Simulation summary

tetragonal B₂AsP (space group No. 122)
functional: QSGW with the vertex
band gap by QSGW with the vertex: 2.12 eV
least direct gap by QSGW with the vertex: 2.29 eV

monoclinic BaSc₂ZrS₆ (space group No. 12)
functional: QSGW with the vertex
band gap by QSGW with the vertex: 2.95 eV
least direct gap by QSGW with the vertex: 3.56 eV

tetragonal RbGaTe₂ (space group No. 140)
functional: QSGW with the vertex
band gap by QSGW with the vertex: 2.20 eV
least direct gap by QSGW with the vertex: 2.54 eV

orthorhombic Cd₂TeS (space group No. 26)
functional: QSGW with the vertex
band gap by QSGW with the vertex: 1.48 eV
least direct gap by QSGW with the vertex: 1.48 eV

cubic Mg₃ZnO₄ (space group No. 221)
functional: QSGW with the vertex
band gap by QSGW with the vertex: 5.99 eV
least direct gap by QSGW with the vertex: 7.19 eV

trigonal Rb₄InHf₂ZrSbO₁₂ (space group No. 156)
functional: QSGW with the vertex
band gap by QSGW with the vertex: 6.47 eV
least direct gap by QSGW with the vertex: 6.47 eV

orthorhombic InGa₂As₃ (space group No. 36)
functional: QSGW with the vertex
band gap by QSGW with the vertex: 1.26 eV
least direct gap by QSGW with the vertex: 1.26 eV

A-type yttrium oxide
functional: QSGW with the vertex
band gap by QSGW with the vertex: 7.12 eV
least direct gap by QSGW with the vertex: 7.27 eV
experiment: Y2O3 (Ia-3): band gap = 5.6 eV (approximate); Y2O3 (cubic, Ia-3): band gap = 5.6 eV

monoclinic SbSe₂ (space group No. 12)
functional: QSGW with the vertex
band gap by QSGW with the vertex: 1.23 eV
least direct gap by QSGW with the vertex: 1.34 eV

rhombohedral Sr₃Cd₂As₂Se₂ (space group No. 166)
functional: QSGW with the vertex
band gap by QSGW with the vertex: 1.90 eV
least direct gap by QSGW with the vertex: 1.93 eV

ZnBeTe2 (space group I-42d)
functional: QSGW with the vertex
band gap by QSGW with the vertex: 3.28 eV
least direct gap by QSGW with the vertex: 3.35 eV